Cr2Sc2CSi2 in C2/m by HISS → density of states within about 0.2 eV of the Fermi energy 0.186 states/eV per atom
ZrNi2Si2 in I4/mmm, V substituting for Si, 1 in 10 by SevenNet-0 (machine-learned potential) → substitution energy 2.12 eV
Sr3RhN3 in P63/m, In substituting for Rh, 1 in 4 by r2SCAN → substitution energy 0.53 eV
RuCrTa6 in I4/mmm by PBEsol → atomic volume 16.3 Å³/atom
Zn3ZrSc, (010)-oriented film, about 13 Å thick (on the ordered crystal's own axes), with Mg for the outermost Sc by WC → density of states within about 0.2 eV of the Fermi energy 0.621 states/eV per atom
HgAsP in R3m, (11-20) surface, 5.1 Å film by HSE06 → electron affinity χ 3.67 eV
AgNb6BaO9 in Cm, close pair by HSE06 → density of states within about 0.4 eV of the Fermi energy 0.150 states/eV per atom
GaTl2LiF6 in P-3m1, (11-20)-oriented surface, 8.8 Å film by r2SCAN → E_vac − E_VBM 7.47 eV